Calculated properties

Compound  Symmetry  System  Functional  Remark  Result
MgMn(CO3)2  R-3, #148  at 300 K  r2SCAN+U  -  percentage ratio of third-order to harmonic forces under classical thermal sampling 12; 100 × τ_4ph⁻¹/τ_total⁻¹ for heat-carrying modes 9; tunnelling contribution as a percentage of thermal conductivity 4
NbSeCl3  P2/c, #13  -  r2SCAN with spin–orbit coupling  The undoped crystal's own electrons and holes change the coefficient by 10 μV/K or more up to 10¹⁹ per cm³ at 900 K, and the second set's often at heavier doping and lower temperature too. Those values hang on the gap, and on giving electrons and holes the same relaxation time. r2SCAN usually makes a gap too narrow. HSE06 gives these bands a gap of 1.81 eV  undoped electrical conductivity over relaxation time along the best-conducting direction at 600 K 0.00047 ×10¹⁸ per Ω m s; undoped electrical conductivity over relaxation time along the best-conducting direction at 900 K 0.020 ×10¹⁸ per Ω m s; second-largest eigenvalue of the σ/τ tensor at zero doping and 600 K 0.00019 ×10¹⁸ per Ω m s; second-largest eigenvalue of the σ/τ tensor at zero doping and 900 K 0.0077 ×10¹⁸ per Ω m s; undoped electrical conductivity over relaxation time along the third principal axis at 600 K 0.00012 ×10¹⁸ per Ω m s; undoped electrical conductivity over relaxation time along the third principal axis at 900 K 0.0047 ×10¹⁸ per Ω m s